Simulation summary

formula; space group; system; method; remark; surface energy [J m-2]
BaZnSiO4; P63; (10-10) surface; r²SCAN+rVV10; -; 1.11
orthorhombic AgAlCd₂S₄; Pmn2₁, No. 31; (230) facet; r²SCAN; perhaps lowered by a distortion; 0.44
monoclinic Nb₂PtTe₆; C2/m, No. 12; (201̄) facet; r²SCAN+rVV10; -; 0.20
monoclinic vanadium(IV) oxide (VO₂); C2, No. 5; (001) facet; r²SCAN; -; 0.58
trigonal GeMg₆Sn₂; P3̄m1, No. 164; (011̄3) facet; r²SCAN; -; 0.66
tetragonal AgCa₂Ga₇; P4̄m2, No. 115; (110) facet; r²SCAN; -; 0.87
Rb2GeS3; C2/m; (010) surface; r²SCAN; -; 0.17
orthorhombic AsCdP; Pna2₁, No. 33; (100) facet; r²SCAN; -; 0.48
orthorhombic GaOTi₃; Cmcm, No. 63; (001) facet; r²SCAN; -; 2.05
Mg5Ru; C2/m; (100) surface; r²SCAN; -; 0.65
orthorhombic HfPbS₃; Pnma, No. 62; (001) facet; r²SCAN; -; 0.15
tetragonal Ag₄Cu₅; I4/mmm, No. 139; (001) facet; r²SCAN; -; 1.02
orthorhombic BaPtZn₂; Cmcm, No. 63; (001) facet; r²SCAN; -; 0.70
monoclinic Ag₅S₄Sb; Cc, No. 9; (110) facet; r²SCAN+rVV10; -; 0.59
orthorhombic CuNiSc; Cmcm, No. 63; (021) facet, spin polarisation off; r²SCAN; -; 1.68
rhombohedral AlFeO₃; R3̄, No. 148; (011̄5) facet; r²SCAN+U; -; 1.72
monoclinic europium(II) orthosilicate (Eu₂SiO₄); P2₁/c, No. 14; (101̄) facet; r²SCAN; -; 0.77
Ce2CoSi2; C2/m; (20-1) surface; r²SCAN; -; 0.91
Li2Pd3B; P4332; (211) surface; r²SCAN; -; 1.37
cubic Ba₄O₃; Pm3̄m, No. 221; (210) facet; r²SCAN+rVV10; perhaps lowered by a distortion; 0.52
TlGe3SbTe5; R3m; (0001) surface; r²SCAN+rVV10; may be polar; 0.39
trigonal AgGa₂Sc₃; P3̄m1, No. 164; (112̄0) facet; r²SCAN; -; 1.28
tetragonal AsBaBiZn; I4/mmm, No. 139; (105) facet; r²SCAN+rVV10; -; 0.62
CaPb3; Pm-3m; (111) surface; r²SCAN; -; 0.46